Calculated properties

As measured, bulk HfO2 (phase not stated) has a smallest direct gap of 5.9 eV. GGA-PBEsol predicts that the (100) surface of HfO2 (P42/nmc) (8.9 Å film) has a computed smallest direct gap of 3.382 eV.